Calculated properties

Crystal	Symmetry	Case	Theory	Remark	Result
InGaZnO4	P2/m	W on In's site next to a vacancy of In, Ga and Zn ordered in rows, charge 0, on the In site with 6 O at 2.15 to 2.21 Å and the In site with 6 O at 2.17 to 2.23 Å	DFT (r2SCAN)	such values missed their lab check, which had only other elements	ΔEB(In 3d) w.r.t. perfect bulk (initial-state approx., 1 atom, 2.8 Å from defect center) 0.44 eV; ΔEB(In 3d) w.r.t. perfect bulk (initial-state approx., 1 atom, 4.2 Å from defect center) -0.38 eV; ΔEB(In 3d) w.r.t. perfect bulk (initial-state approx., 1 atom, 4.3 Å from defect center) -0.51 eV; ΔEB(In 3d) w.r.t. perfect bulk (initial-state approx., 1 atom, 4.8 Å from defect center) -0.58 eV
bixbyite In2O3	Ia-3	C on O's site next to a vacancy of O, charge 0	DFT (r2SCAN)	such values missed their lab check, which had only other elements	indium 3d initial-state core-level shift (CLS) in binding energy with respect to the pristine crystal, for the one atom with the lower value among 2 inequivalent types 1.8 Å from the center of the defect -0.19 eV; initial-state In 3d core-level binding energy shift relative to the pristine crystal for an atom 1.8 Å from the defect center (higher value of 2 inequivalent site types at that distance) 0.01 eV; ΔEB(In 3d) w.r.t. perfect bulk (initial-state approx., 1 atom, 3.0 Å from defect center) -0.28 eV; ΔEB(In 3d) w.r.t. perfect bulk (initial-state approx., 1 atom, 3.1 Å from defect center) -0.33 eV; indium 3d initial-state core-level shift (CLS) in binding energy with respect to the pristine crystal, for the one atom with the lower value among 2 inequivalent types 3.3 Å from the center of the defect 0.53 eV; initial-state In 3d core-level binding energy shift relative to the pristine crystal for an atom 3.3 Å from the defect center (higher value of 2 inequivalent site types at that distance) 0.65 eV
zinc-blende indium monophosphide	F-43m	Si dopant on a P site (Si_P), charge -1	DFT (r2SCAN)	such values missed their lab check, which had only other elements; one k-point can split like atoms by about 0.3 eV	initial-state In 3d core-level shift (CLS) in binding energy vs. pristine bulk, mean over 4 atoms 2.5 Å from the defect centre -0.68 eV; initial-state P 2p core-level shift (CLS) in binding energy vs. pristine bulk, mean over 11 atoms 4.2 Å from the defect centre -0.28 eV
CuAu-I ordered InGaAs2	P-4m2	vacancy of As next to a vacancy of In, In and Ga in alternate (001) planes (the real alloy is mostly random), charge 0	DFT (r2SCAN)	such values missed their lab check, which had only other elements; one k-point can split like atoms by about 0.3 eV	ΔEB(In 3d) w.r.t. perfect bulk (initial-state approx., 1 atom, 3.6 Å from defect center) 0.74 eV; initial-state Ga 2p core-level shift (CLS) in binding energy vs. pristine bulk, mean over 2 atoms 3.7 Å from the defect centre 0.55 eV; ΔEB(Ga 2p) w.r.t. perfect bulk (initial-state approx., 1 atom, 4.2 Å from defect center) -0.18 eV; initial-state In 3d core-level shift (CLS) in binding energy vs. pristine bulk, mean over 2 atoms 4.2 Å from the defect centre -0.15 eV; ΔEB(In 3d) w.r.t. perfect bulk (initial-state approx., 1 atom, 5.0 Å from defect center) -0.18 eV; initial-state Ga 2p core-level shift (CLS) in binding energy vs. pristine bulk, mean over 2 atoms 5.2 Å from the defect centre -0.30 eV